First-principles data

formula & case & method & remark & result \\
\hline
amorphous In-Ga-Zn-O (In:Ga:Zn = 1:4:1) & O atom (bonded to 1 In and 2 Ga; to 1 In and 3 Ga without the defect; 3.19 Å from the defect) at an O vacancy (charge 0; the missing O was bonded to 1 In, 1 Ga and 1 Zn; nearest metals Ga at 1.5 Å, In at 1.6 Å, Zn at 2.2 Å, Ga at 3.3 Å and Ga at 3.6 Å) & HSE06 on r2SCAN geometries & such values missed their lab check; a learned potential made the glass & ¹⁷O QCC (C_Q) 3.70 MHz \\
amorphous indium gallium oxide with an atomic In:Ga ratio of 2:1 & In atom (bonded to 6 O; 3.23 Å from the defect) at an O vacancy holding one H (charge +1; as H on metal; the missing O was bonded to 2 In and 1 Ga; nearest metals Ga at 1.9 Å, In at 2.1 Å, In at 2.4 Å, Ga at 3.0 Å and In at 3.1 Å) & r2SCAN & such values missed their lab check, which had only other elements; a learned potential made the glass & QCC C_Q for In-115 285 MHz; η_Q 0.86 \\